DFT results

Compound & Symmetry & System & Method & Remark & Result & experiment \\
\hline
Zr5S2 & P-1 & neutral Zr-on-S antisite, 28-atom cell, S-rich & DFT-r2SCAN & - & formation enthalpy 7.2 eV & - \\
rock-salt indium(III) nitride & Fm$\bar{3}$m & - & DFT-HSE06 & - & calculated largest spacing between adjacent energy levels near the Fermi level 0.991 eV; calculated HOMO-LUMO energy gap ΔE$_{HL}$ 0.991 eV & InN (P63mc): band gap = 0.7 eV (300 K, direct) \\
intermetallic MgYCu$_2$ & Fm$\bar{3}$m & (110)-oriented surface, 9.3 Å thick film & MGGAC & - & density of states N(E) averaged over approximately E$_F$ ± 0.2 eV 0.715 states/eV per atom & - \\
barium calcium iron oxide (Ba$_2$CaFeO$_6$) & Fm$\bar{3}$m & - & HSE12s & - & magnetic moment per atom 0.4 μ_B/atom & - \\
cobalt niobium sulfide (CoNb$_3$S$_6$) & P6$_3$22 & Sb replacing Nb (site 1 of 2), 1/12 substitution & DFT-HSE06 & doubtful: a missing or small moment may come from starting with too little spin, or none & density of states N(E) averaged over approximately E$_F$ ± 0.4 eV 0.235 states/eV per atom & - \\
sodium rhenium iodide (Na$_2$ReI$_6$) & P$\bar{3}$1m & - & DFT-HSE06 & not the ground state & magnetic moment per atom 0.3 μ_B/atom & - \\
PbSiC2 & Amm2 & - & DFT-HSE06 & - & density of states N(E) averaged over approximately E$_F$ ± 0.4 eV 0.183 states/eV per atom & - \\
beta-mercuric sulfide & - & Pt replacing Hg, 1/16 substitution & OFR2 & doubtful: it includes the strain energy of another functional's geometry & substitution energy E$_{sub}$ 1.4 eV & - \\
barium strontium platinum germanide (BaSrPtGe) & R3m & Al replacing Ge, 1/7 substitution & DFT-r2SCAN & - & substitution energy E$_{sub}$ 0.3 eV & - \\
CaOBr & C2/m & sheet, 1 layer & r²SCAN+D3(BJ) & - & formation enthalpy -2.3 eV/atom & - \\
Sc5Si2Te2 & - & (001) film, about 11 Å thick (on the ordered crystal's own axes), with La for the outermost Sc & optPBE-vdW & - & electron work function 2.7 eV & - \\
intermetallic BaPtGa$_2$ & R$\bar{3}$m & - & DFT-PBEsol & - & softest optical mode frequency at q = 0 (negative if unstable) 60.09 cm^-1 & - \\
Pd$_6$Ge$_2$S & P31m & neutral Pd vacancy (4-fold site), 27-site supercell & DFT-r2SCAN & - & mean outward NN displacement Δr around the defect -0.044 Å; maximum atomic displacement in the host lattice 0.188 Å & - \\
intermetallic Y$_2$PtZn$_3$ & Pmm2 & Cd replacing Zn (next to 2 Pt and 1 Zn), 1/24 substitution & DFT-HSE06 & doubtful: it includes the strain energy of another functional's geometry & substitution energy E$_{sub}$ 0.5 eV & - \\
strontium silicide (Sr$_2$Si$_3$) & Cmcm & - & DFT (LDA) & doubtful: it includes the strain energy of another functional's geometry & formation enthalpy -0.5 eV/atom & - \\
intermetallic CaMg$_{11}$Pd & P$\bar{1}$ & neutral interstitial He, 26-site supercell & AM05 & - & density of states N(E) averaged over approximately E$_F$ ± 0.4 eV 0.469 states/eV per atom & - \\